Task: estimate the PBEsol on HSE06 geometries result for Lu on Hf's site next to Zr on Hf's site in monoclinic HfO2 in P21/c (charge +1, spin 1, about C1 symmetry, nucleus: Hf with 7 O at 2.04 to 2.20 Å, 2.11 Å from the atom with the most spin) (remark: the isotropic part lacks core polarization).
Answer: isotropic hyperfine coupling constant of ¹⁷⁷Hf -7.26 MHz and dipolar ¹⁷⁷Hf hyperfine coupling constant T (A∥ = a_iso + 2T) -0.21 MHz